DFT results

* Sc8PtZn2 [C2/m]: r2SCAN theoretical band gap with spin-orbit coupling 0.00 eV
* Sr3InP [C2/m]: HSE06 theoretical band gap with spin-orbit coupling 0.00 eV